We ran PBEsol + Boltzmann transport on Si-terminated MnP-type NiSi(100) with a flat, clean surface (cut with its top layer 0.87 Å above the next (Ni) layer, primitive surface cell) (remark: the same calculation in r2SCAN missed its lab check on pure metals) and found that its diffuseness 1 - p of electron scattering (share of drift momentum lost, 0 if specular) is 0.349, its added resistivity times thickness per surface of a thick film (averaged over current directions) is 8.12 μΩ cm nm, its added resistivity times thickness per surface of a thick film (current along [010]) is 10.38 μΩ cm nm, its added resistivity times thickness per surface of a thick film (current along [001]) is 5.89 μΩ cm nm, its diffuseness 1 - p of electron scattering (share of drift momentum lost, 0 if specular) (before relaxation) is 0.357 and its added resistivity times thickness per surface of a thick film (if it were fully diffuse) is 23.31 μΩ cm nm. When c-[C(C(CH₃)₂)CHCHC(CH₃)CHCH]* + O* → c-[C(C(CH₂)(CH₃))CHCHC(CH₃)CHCH]* + OH* on Ru(0001) is calculated with harmonic transition-state theory on optB88-vdW//rev-vdW-DF2 (remark: the same calculation in rev-vdW-DF2 missed its lab check on barriers), the log10 of the forward rate constant in s⁻¹ (200 °C, per site at unit coverages) is -2.8, the log10 of the forward rate constant in s⁻¹ (300 °C, per site at unit coverages) is -0.1, the log10 of the forward rate constant in s⁻¹ (400 °C, per site at unit coverages) is 1.8 and the log10 of the backward rate constant in s⁻¹ (300 °C, per site at unit coverages) is 2.4. We ran r²SCAN on host Ga-O bond close to the interface of an amorphous Al₂O₃ film on amorphous InGa₃Zn₂O₈ (1.3 Å into the amorphous Al2O3 from interface 1, total charge 0, reaction: among the atoms of Ga-O + H2, a step that breaks H-H and forms O-H and Al-H) (remark: one path at one site in one model; not checked against measurements) and found that its energy of the initial state relative to the neutral site alone and H2 in the gas is 1.00 eV and its energy of the final state relative to the neutral site alone and H2 in the gas is 1.94 eV. When the gas-phase dissociative electron attachment e⁻ + Ta(NtBu)(OH)3 → Ta(NtBu)(OH)2⁻ + OH is calculated with ωB97M-V//ωB97X-D3(BJ) (remark: not checked against measurements), the thermochemical threshold energy at 0 K is 4.51 eV. When a random distribution of Ti on the Si sublattice of TiSi₂ (titanium disilicide) (Cmcm, orthorhombic) (9% of Si sites, equivalent to 6.1 per 100 total lattice sites) is calculated with r2SCAN on PBEsol geometries, the rough share of the projected density of states at the Fermi level (on Ti) is 89 % and the rough share of the projected density of states at the Fermi level (on Si) is 11 %. We ran PBEsol on rescaled r2SCAN geometries on a free-standing 1.73 nm thick (100) film of Ir (Fm-3m) (9 atomic layers, 300 K, current along [001]) (remark: not checked against measurements) and found that its ballistic conductance per width is 37.1 G₀/nm, its ballistic conductance per cross-sectional area is 1.66 ×10¹⁵ S/m², its ratio to the bulk's ballistic conductance per area is 0.808 and its ratio to the bulk's conductivity (at the same constant relaxation time) is 0.661. We ran RPBE//rev-vdW-DF2 on the (110) surface plane of ScSi (scandium monosilicide) (Cmcm, orthorhombic) (outer planes as cut: Sc/Si/Si/Sc at depths of 0.0/1.0/1.6/2.7 Å, axes: 4.0 × 9.9 × 3.7 Å) (remark: not checked against measurements) and found that its work function is 2.3 eV. When gaseous W(CF3)F5⁺ (doublet, rearranged, cation of: pentafluoro(trifluoromethyl)tungsten) is calculated with ωB97X-D3(BJ), the zero-point energy is 0.741 eV. We ran ωB97M-V//ωB97X-D3(BJ) on gaseous GeMe(SiH3) (name: methyl(silyl)germanium) (remark: not checked against measurements) and found that its vertical ionization energy is 8.21 eV, its adiabatic ionization energy is 7.67 eV, its vertical electron affinity is 1.09 eV, its adiabatic electron affinity is 1.25 eV and its anion vertical detachment energy is 1.34 eV. When the molybdenum/tantalum/molybdenum junction (all body-centered cubic, (110) interfaces, 4 atomic layers of tantalum) (bottom layer first, strain at most 3.1%, close-packed rows parallel) is calculated with r²SCAN (remark: an idealized interface), the net Bader charge per area of the lower Mo is -2.3 e/nm², the net Bader charge per area of the Ta is 4.5 e/nm² and the net Bader charge per area of the upper Mo is -2.3 e/nm². We ran r²SCAN on an O atom (bonded to 2 In and 1 Ga; 2.77 Å from the defect) at interstitial H (charge -1; as H on metal; nearest metals Zn at 1.8 Å, In at 1.9 Å, Ga at 2.9 Å, Zn at 3.1 Å and In at 3.1 Å) in In-Ga-Zn oxide (amorphous, 3:2:1 metal atomic ratio) (remark: not checked against measurements; a learned potential made the glass; usually not the lowest form at this charge; without the cell's charged background, about 0.2 eV higher per unit of positive charge; with the core hole its sign may differ) and found that its initial-state O 1s binding-energy shift (relative to its element's mean in the defect-free film) is 0.28 eV and its initial-state O 1s binding-energy shift (relative to the same atom without the defect) is -0.25 eV. When aqueous [Ta(O2)3(H2O)2]⁻ (distorted dodecahedral, singlet, ligand bound by 6 O; ligand, in any protonation state: peroxide) is calculated with B3LYP-D4/C-PCM with no outer waters, the O-H bond length of the most positive H is 0.972 Å, the zero-point energy is 172.7 kJ/mol and the coordination number of Ta is 8. We ran PBEsol ΔSCF on r2SCAN+rVV10 geometries on a surface O atom (bonded to Si, and to Al of the adsorbate; 0.3 Å below the adsorbate-free surface's top heavy atom) beside the adsorbed product of the step O-AlMe2* + H → O-AlMe(CH2)* + H2 (earlier: AlMe3 monomer binds at O-H and loses Me as CH4) on silanol-terminated SiO₂ (α-cristobalite, (101) face) with 4.9 single ≡Si–OH sites per nm² (adsorbed at an areal density of 0.61/nm²) (remark: its lab check passed, but had no case like this; the product may have lower forms) and found that its core-level O 1s binding energy (from the vacuum level of the adsorbate-free surface, calibrated to one measured line) is 536.74 eV and its core-level O 1s binding-energy shift (relative to the substrate's own line) is -1.20 eV. When the third transition state in the aqueous cleavage of the Si-Si bond of Si(OSiH3)3-SiH3 (a cluster model of silicon under its native oxide) by HF2⁻ (3 further explicit waters, etchant at 1 mol/L, associative path; at this point: 2 H transfers) is calculated with B3LYP-D4/C-PCM, the Si-Si distance (bond to the leaving group) is 4.070 Å and the magnitude of the imaginary frequency is 474 cm-1. We ran HSE06 on r2SCAN geometries on an O atom (bonded to 2 Ga and 1 Zn; 3.93 Å from the defect) at interstitial H (charge -1; as H on metal; nearest metals In at 1.8 Å, In at 2.8 Å, Ga at 3.0 Å, Zn at 3.2 Å and In at 3.3 Å) in amorphous InGaZnO4 of low density (5.24 g/cm³) (remark: such values missed their lab check; a learned potential made the glass; usually not the lowest form at this charge; includes a lasting rearrangement of the glass) and found that its quadrupole coupling C_Q of ¹⁷O is 5.46 MHz. When the gas-phase EI fragmentation pathway (SiCl₃)₂O + e⁻ → SiCl₃OSiCl₂ + Cl⁺ + 2e⁻ (parent molecule: hexachlorodisiloxane) is calculated with PBE0-D3(BJ)//ωB97X-D3(BJ) (remark: not checked against measurements), the thermochemical threshold energy at 0 K is 17.66 eV. We ran PBE0-D3(BJ)//ωB97X-D3(BJ) on the gas-phase dissociative electron attachment e⁻ + ZnMe(SH) → Zn(SH) + CH3⁻ (remark: not checked against measurements) and found that its thermochemical threshold energy at 0 K is 3.10 eV. We ran HSE06 on an O vacancy near the interface of a SiO₂ layer on the polar faces of GaN (GaN(0001)/a-SiO₂, Ga face, interface 1, 4.4 Å into a-SiO₂, site coordinated by 2 Si, Fermi energy at the GaN valence-band edge, vs. O₂ molecules) (remark: one site in one model; not checked against measurements) and found that its formation energy (charge 0) is 5.66 eV. We ran ωB97M-V//ωB97X-D3(BJ) on the gas-phase dissociation TaCl2 → TaCl + Cl (remark: not checked against measurements; includes a large, rough spin-orbit shift; a ground state's spin is unsure) and found that its bond dissociation energy at 0 K is 4.92 eV. We ran rev-vdW-DF2 on the reaction Hf(NH2)Cl2* → Hf(NH2)Cl* + Cl* on Hf/N-terminated HfN(100) (remark: this method puts whole depositions too far uphill; the program warned about an electronic state) and found that its reaction energy (each species adsorbed separately) is -0.04 eV. We ran ωB97M-V//ωB97X-D3(BJ) on the encounter complex for gas-phase conversion of RhCl(CO)₂ and AlH₃ into RhH(CO)₂ and AlH₂Cl by ligand exchange (singlet spin state) (remark: not checked against measurements) and found that its enthalpy at 298 K relative to the separated reactants is -158.6 kJ/mol. When Al₃Zr₄ (P6/mmm, hexagonal) (Zr excess of 0.2 at.%) is calculated with PBEsol + transition-state theory with r2SCAN vibrations (remark: the same calculation in r2SCAN missed its lab check on diffusion in compounds; leaves out a mechanism that could be faster; a lower path may exist), the Arrhenius activation energy at 300 °C of the net-transport (not tracer) diffusivity of Zr (in the basal plane) is 2.34 eV, the log10 of the net-transport (not tracer) diffusivity of Zr in cm²/s at 100 °C (in the basal plane) is -37.6, the log10 of the net-transport (not tracer) diffusivity of Zr in cm²/s at 300 °C (in the basal plane) is -26.6 and the log10 of the net-transport (not tracer) diffusivity of Zr in cm²/s at 400 °C (in the basal plane) is -23.6. We ran ωB97X-D3(BJ) on gas-phase SiH₂Cl₂ activation by IrH(CO)₃ through oxidative addition to yield IrH₂(SiHCl₂)(CO)₃ and found that its reaction entropy at 298 K and 1 bar is -179.1 J/(mol K) and its zero-point contribution to the reaction enthalpy is 7.1 kJ/mol. When dissociative ionization of gas-phase AlClI by electron impact to give AlI⁺ + Cl + 2e⁻ is calculated with CCSD(T)//ωB97X-D3(BJ) (remark: not checked against measurements), the thermochemical threshold energy at 0 K is 11.77 eV.